{"compound": "trigonal TiSiC2", "space_group": "P3m1", "system": "-3% [0001] uniaxial strain, lateral dimensions fixed", "method": "HSE06", "calculated band gap [eV]": 2.07}
{"compound": "cubic Mn2FeSb", "space_group": "F-43m", "method": "LDA", "remark": "without LO-TO splitting", "highest zone-center phonon [cm⁻¹]": 257}